Computed values

According to MACE-MPA-0 (machine-learned potential), HfAuZn4 (space group P6/mmm) ([0001] axis strained uniaxially by -2.4%) has an energy relative to the unstrained cell of 3.586 meV/atom and a uniaxial stress, positive in tension of -3.042 GPa.
According to r2SCAN meta-GGA, NbMoIr6 (space group P-6m2) (uniaxial ε_[1-100] = +2.4%, ε_⊥ = 0) has an energy relative to the unstrained cell of 15.29 meV/atom and a uniaxial stress, positive in tension of 13.63 GPa.
At the MACE-MPA-0 (machine-learned potential) level, TaNbCo3Al3 (space group P4mm) ((001) biaxial strain, ε = +2%) shows an energy relative to the unstrained cell of 5.239 meV/atom and a mean in-plane stress, positive in tension of 2.933 GPa.
At the CHGNet 0.3.0 (machine-learned potential) level, hexagonal Ni3In ((0001)-plane biaxial strain: +4.5%, cell clamped out of plane) shows an energy relative to the unstrained cell of 46.09 meV/atom and a mean in-plane stress, positive in tension of 10.48 GPa.
At the PET-OMAD-S (machine-learned potential) level, Ca3LaSe4 (space group Cmmm) (-0.75% uniaxial strain along [010]) shows an energy relative to the unstrained cell of 0.576 meV/atom and a uniaxial stress, positive in tension of -0.952 GPa.
According to r2SCAN+D3(BJ), C10H4Cl5NO2S (space group P-1) ([001] axis strained uniaxially by -2%) has an energy relative to the unstrained cell of 0.190 meV/atom and a uniaxial stress, positive in tension of -0.193 GPa.
At the MACE-MPA-0 (machine-learned potential) level, antiperovskite Sr3SnO (space group Pm-3m) ((001)-plane biaxial strain: -3%, cell clamped out of plane) shows an energy relative to the unstrained cell of 19.18 meV/atom and a mean in-plane stress, positive in tension of -4.042 GPa.
At the DFT (PBEsol) level, V4CrCo3 (space group P4/mmm) ((001) biaxial strain, ε = +2%) (remark: doubtful) shows an energy relative to the unstrained cell of 8.715 meV/atom.
At the MACE-MPA-0 (machine-learned potential) level, RhSbS (space group Pmn21) ([100] axis strained uniaxially by -1.5%) shows an energy relative to the unstrained cell of 1.453 meV/atom and a uniaxial stress, positive in tension of -1.545 GPa.
According to EAM (force field), TiAl2 (space group I41/amd) (+1.5% biaxial strain in the (001) plane, other dimensions held) has an energy relative to the unstrained cell of 6.074 meV/atom and a mean in-plane stress, positive in tension of 3.714 GPa.
At the PET-OMat-S (machine-learned potential) level, Y9Al3SO2 (space group P-3m1) (+1.5% uniaxial strain along [0001]) shows an energy relative to the unstrained cell of 1.413 meV/atom and a uniaxial stress, positive in tension of 1.306 GPa.
At the r2SCAN meta-GGA level, a two-dimensional crystal of TiSn3Se8 (ΔL/L_0 = +1.5% along the in-plane direction orthogonal to a shortest lattice vector, other dimensions clamped) shows an energy relative to the unstrained cell of 1.846 meV/atom and a uniaxial stress, positive in tension of 0.913 N/m.